Calculated properties

Calculations on NiCp(NO) adsorbed on Si-terminated NiSi2(111) with optB88-vdW//rev-vdW-DF2 (remark: the same calculation in rev-vdW-DF2 missed its lab check on binding energies) yield a ΔG_ads (harmonic approximation, 200 °C, 10 Pa) of -0.40 eV, a ΔG_ads (harmonic approximation, 300 °C, 10 Pa) of -0.13 eV and a ΔG_ads (harmonic approximation, 400 °C, 10 Pa) of 0.14 eV.
Calculations on the gas-phase reaction [Ga(NH2)]2 → 2 Ga(NH2) with a collision-limit estimate on r2SCAN-D4//PBE0-D3(BJ) (remark: not checked against measurements) yield a log10(k∞,max/s⁻¹) at 200 °C of 7.9, a log10(k∞,max/s⁻¹) at 300 °C of 9.6 and a log10(k∞,max/s⁻¹) at 400 °C of 10.8.
Calculations on aqueous Hf–N bond cleavage by H2O2 (O–O bond intact) in the Hf(OH)3-NHHf(OH)3 cluster model of an oxidized hafnium nitride surface (with 3 extra explicit water molecules and 1 M etchant, route where the new group first attaches to the metal) with ωB97M-V/SMD//B3LYP-D4 (remark: this method missed its lab check; the metal has fewer neighbors than in many solids, so may react far more easily than its film; the metal may hold too few waters; ωB97M-V's barriers on metals are below measured ones; forms with a further bridge, which can be much lower, were left out) yield a free energy of activation ΔG_act (25 °C, max. rise from reactants or any prior minimum) of 61.6 kJ/mol and a log10(k_Eyring/s⁻¹) per bond at 25 °C with 1 mol/L etchant of 2.0.
Calculations on HCl adsorbed on hydroxylated MgO(111), with 13.1 bridging OH per nm² (molecular adsorption, coverage 1.09 nm⁻²) with r2SCAN+rVV10 (remark: not checked against measurements; at best metastable, as a reacted form is lower in r2SCAN+rVV10) yield a binding energy to the surface (negative if bound) of -0.15 eV.
With LAK on r2SCAN geometries, we obtain for a Ga atom (bonded to 5 O; 3.81 Å from the defect) at interstitial H (charge +1; as a hydroxyl; nearest metals Ga at 2.4 Å, Ga at 2.7 Å, In at 2.7 Å, Zn at 2.8 Å and Ga at 2.9 Å) in a-InGaZnO (In:Ga:Zn = 2:3:1) (remark: such values missed their lab check; a learned potential made the glass) a gallium-71 quadrupolar coupling C_Q of -8.6 MHz.
Calculations on a substitutional nitrogen impurity at the oxygen site in wurtzite zinc monoxide (charge 0, spin 1/2, about Cs symmetry, nucleus: O with 4 Zn at 1.97 to 1.99 Å, 3.16 Å from the atom with the most spin, mean of 2 alike) with r2SCAN on HSE06 geometries (remark: its structure isn't quite that of the measured centre) yield a CQ(¹⁷O) of -0.31 MHz and a spin density integrated over the atom's Voronoi cell of 0.031 electrons.
With scalar-relativistic r2SCAN, we obtain for the Ar–K pair (neutral atoms, isolated) (lowest-lying state found, unrestricted orbitals) (remark: spin-contaminated, so the true ground state's may differ) a net number of unpaired electrons at 0.15 Å of 1, a net number of unpaired electrons at 0.7 Å of 1 and a net number of unpaired electrons at 1 Å of 1.
With HSE06 + transition-state theory with a kT/h prefactor, we obtain for a Si dangling bond (backed by two O and one Si) near the interface of SiO2 on Si0.75Ge0.25(110) strained to Si (1.4 Å into the amorphous SiO2 from interface 1, total charge +1, reaction: Si-H + H on an anion → bare Si + H2) (remark: one path at one site in one model; this method missed its lab check) a log₁₀ of the forward reaction rate (s⁻¹) including zero-point energy at 125 °C of 9.2, a log₁₀ of the forward reaction rate (s⁻¹) including zero-point energy at 400 °C of 11.0, a log10 of the reverse-reaction rate per second with zero-point vibrational energy correction, 125 °C of 9.0 and a log10 of the reverse-reaction rate per second with zero-point vibrational energy correction, 400 °C of 10.8.